Simulation summary

crystal, symmetry, functional, conduction-band density of states effective mass [m_e], smallest principal value of the conduction-band effective mass tensor [m_e], electron effective mass in the heaviest direction [m_e], splitting between the lowest and next conduction bands at the conduction band minimum [eV], density of states effective mass of holes mdh [m_e], effective hole mass mh* along the direction of smallest mass [m_e]
SnKSb, "P6_3mc, hexagonal", r2SCAN+rVV10, 0.89, 0.22, 0.37, 0.92, 1.31, 0.13